{"compound": "Nb2N3", "space_group": "P-3m1", "system": "(10-10) surface, 10.4 Å film", "method": "DFT-PBEsol", "⟨d_NN⟩ [angstrom]": 1.806, "slab thickness d between the centres of the outermost atoms [angstrom]": 9.084, "shortest interatomic distance [angstrom]": 1.328}
{"compound": "Hf2S3Se5Sn2", "space_group": "Pm", "system": "Bi-for-Se substitution (site 2 of 5), 1 out of 10", "method": "PBE+D3(BJ)", "remark": "doubtful", "substitution energy [eV]": 1.07}
{"compound": "Cd5Mg3S6Se4Zn2", "space_group": "P1", "method": "DFT (r2SCAN)", "enthalpy of formation [eV/atom]": -1.03}
{"compound": "MoSe3TeW", "space_group": "Pmc21", "method": "PET-MAD-S 1.6+D3(BJ) (machine-learned potential)", "volume per atom [Å3/atom]": 21.9}
{"compound": "MnNi2P2Sc(010) surface", "space_group": "Pmc21", "system": "13.7 Å thick film", "method": "DFT (r2SCAN)", "total magnetic moment per atom [μB per atom]": 0.61}
{"compound": "Hf2S6Sn", "space_group": "P-3m1", "method": "r2SCAN+D3(BJ)", "lattice parameter along the a axis [angstrom]": 3.634, "c lattice constant [angstrom]": 17.67}
{"compound": "NbO3Sr", "space_group": "R-3m", "method": "PW91", "average DOS within approximately ±0.4 eV of the Fermi level [states/eV per atom]": 0.237}
{"compound": "MoSi2W(10-10) surface", "space_group": "P-3m1", "system": "8.1 Å thick film", "method": "r2SCAN+rVV10", "remark": "doubtful: it includes the strain energy of another functional's geometry", "E_surf [J/m^2]": 2.49}
{"compound": "GeSiSn2", "space_group": "R3m", "method": "DFT (r2SCAN)", "calculated width of the largest electronic gap close to E_F [eV]": 0.220, "calculated occupied-unoccupied gap [eV]": 0.220}
{"compound": "AlGa2In2Sb5(11-20) surface", "space_group": "R3m", "system": "4.5 Å thick film", "method": "revTPSS", "calculated E_g (direct) [eV]": 1.386}
{"compound": "MgO3Zn2", "space_group": "Cmc21", "system": "neutral vacancy on the O sublattice (site 3 of 3), supercell size: 24 atoms, reference: pure elements", "method": "DFT-PBE", "formation enthalpy [eV]": 4.21}
{"compound": "HfO8TiZr2", "space_group": "C222", "method": "hybrid DFT (HSE06)", "calculated E_g [eV]": 4.59}